{"formula": "InGaZnO4 in the amorphous state", "case": "In atom (with a share of the trapped electrons; neighbours O at 2.18, 2.18, 2.27 and 2.27 Å; H at 2.28 Å; nearest metal Zn at 2.86 Å; 1.87 Å from the defect) at an O vacancy holding one H (charge -1; as H on metal; the missing O was bonded to 1 In, 1 Ga and 1 Zn; nearest metals In at 1.9 Å, Ga at 2.1 Å, Zn at 2.1 Å, Ga at 2.8 Å and Ga at 3.2 Å)", "xc": "DFT (r2SCAN)", "remark": "a learned potential made the glass; it may ionize in a larger cell; metals trap two of the electrons, and in HSE06 such forms are almost never as stable as charge +1", "gain of s electrons in the atom's sphere (relative to the same atom without the defect)": 0.17}